DFT results

Mg2PtSn (P4/mmm), (110) surface, 8.9 Å film
functional: r2SCAN meta-GGA
mean distance to the nearest neighbour: 2.752 Å
distance between the film's outermost nuclei: 7.002 Å
shortest distance between two atoms: 2.584 Å

La<sub>3</sub>AgAl<sub>3</sub>Ge<sub>2</sub> (P31m), Al<sub>i</sub><sup>0</sup>, 27-atom supercell, referenced to the pure elements
functional: N12
remark: doubtful: it includes the strain energy of another functional's geometry
formation energy: 2.28 eV

CdHgSeTe (P3m1), neutral Cu interstitial, 48-atom cell, from the pure elements
functional: DFT (PBEsol)
remark: doubtful
formation energy: 1.00 eV

Cu<sub>2</sub>HfTe<sub>3</sub> (P-1), Zn<sub>Cu</sub> (next to 1 Cu, 2 Hf and 4 Te), site fraction 1/8
functional: r2SCAN meta-GGA
lattice constant a: 4.082 Å
lattice constant b: 7.326 Å
lattice constant c: 10.44 Å
mean distance from the doped site to its 7 nearest neighbours: 2.845 Å
change in volume per atom: 0.802 %

Y2Al3Si2 (C2/m), (001) surface, 19.3 Å film
functional: DFT-LDA
remark: doubtful: it includes the strain energy of another functional's geometry
surface energy: 1.56 J/m2

VTa<sub>3</sub>NbC<sub>5</sub> (R3m), neutral antisite vanadium on the Nb sublattice, 40-atom supercell, referenced to the pure elements
functional: r2SCAN meta-GGA
formation energy: 0.42 eV

ZrScAl<sub>6</sub> (Fm-3m)
functional: MACE-MPA-0 (machine-learned potential)
shear modulus (Hill average): 61.72 GPa
Young's modulus (Hill average): 153.1 GPa
highest zone-centre vibration of the computed cell: 349.9 cm⁻¹
energy of mixing from ScAl3 and ZrAl3 in the Pm-3m structure: -0.267 meV/atom
Poisson's ratio (Hill average): 0.240
longitudinal speed of sound in a polycrystal: 7.097 km/s

TcP<sub>3</sub> (Pnma)
functional: r2SCAN meta-GGA
calculated band gap: 0.51 eV

CuAuAl<sub>2</sub>Se<sub>4</sub> (I-4)
functional: PET-OMAD-S (machine-learned potential)
formation energy: -0.51 eV/atom

Mn<sub>5</sub>Fe<sub>2</sub> (C2/c)
functional: MEAM (force field)
volume: 12.2 Å³/atom

Y8C3NSe4 (R-3m), Te substituting for Se (site 1 of 2), 1 in 8
functional: MS-B86bl
remark: doubtful: it includes the strain energy of another functional's geometry
substitution energy: 1.43 eV

C2N2H5Cl (Cmc21), sheet, 1 layer
functional: TASK
calculated smallest direct gap: 6.137 eV

CoTeMoO<sub>6</sub> (P2<sub>1</sub>2<sub>1</sub>2), freestanding sheet, 2 layers thick
functional: rVV10
remark: not the ground state
ionization energy: 6.38 eV

Fr2CuF5 (P4/mmm), O substituting for F (5-fold site), 20% O
functional: DFT (PBEsol)
remark: doubtful: it relaxed to a cell whose proportions differ from the given one's by over 8%
density of states within about 0.4 eV of the Fermi level: 0.525 states/eV per atom
spin polarisation near the Fermi level: -50.14 %
net spin moment of the cell: 1 μB
largest spin moment on one atom: 0.478 μB

Ag<sub>5</sub>Cu<sub>4</sub> (I4/mmm)
functional: EAM (force field)
volume: 15.1 Å³/atom

Pd<sub>3</sub>Cu<sub>2</sub> (I4/mmm)
functional: DFT (PBEsol)
elastic Debye temperature: 320.5 K

AuCuSn3 (P-1), (110) surface, 7.6 Å film
functional: vdW-DF-cx
density of states within about 0.2 eV of the Fermi level: 0.368 states/eV per atom

rutile (TiO<sub>2</sub>)
functional: PBE0
calculated band gap: 4.20 eV
experimental value: band gap = 3.0 eV (rutile, bulk)

MnAlTe<sub>4</sub> (P2/m), freestanding sheet, 2 layers thick
functional: optB88-vdW
work function: 5.23 eV

(100) V<sub>4</sub>WRu surface (Cmmm), t<sub>film</sub> = 8.4 Å
functional: r2SCAN meta-GGA
surface energy: 3.07 J/m2

(101) Tl<sub>2</sub>SeCl<sub>2</sub>Br<sub>4</sub> surface (I4/m), t<sub>film</sub> = 5.8 Å
functional: MACE-MPA-0 (machine-learned potential)
surface energy: 0.04 J/m2

TeSe<sub>2</sub> (C2/m), freestanding sheet, 4 layers thick
functional: PET-MAD-S 1.6+D3(BJ) (machine-learned potential)
cleavage energy: 0.39 J/m2

Y<sub>8</sub>SiTe<sub>3</sub>Se<sub>3</sub> (R-3m), Te<sub>Se</sub><sup>0</sup>, 30-atom supercell, referenced to the pure elements
functional: MACE-MPA-0 (machine-learned potential)
formation energy: 1.11 eV

(110) orthorhombic BaVS<sub>3</sub> surface, t<sub>film</sub> = 23.0 Å
functional: HSE06 hybrid DFT
remark: doubtful
calculated band gap: 0.45 eV